Computed values

r2SCAN gives SrRuO3 [Cmcm] a magnetic moment of 0.0 μB per atom. As measured, SrRuO3 (perovskite) has a saturation moment per atom of 0.32 μB (approximate, ground state).